Computed values

Ge impurity in strained Si(001) under I (ε = +1%, Δμ_I = −0.5 eV)
functional: VASP (PBE)
surface energy: 0.817 J/m²
clearing potential: -0.989 eV
mean surface stress: -0.616 N/m
distance to a phase boundary: 0.33 eV
segregation energy: -0.0492 eV

Sn impurity in strained Si(001) under Sb (ε = +1.5%, Δμ_Sb = −0.48 eV)
functional: VASP (PBE)
surface energy: 0.776 J/m²
clearing potential: -0.954 eV
mean surface stress: -0.0677 N/m
distance to a phase boundary: 0.42 eV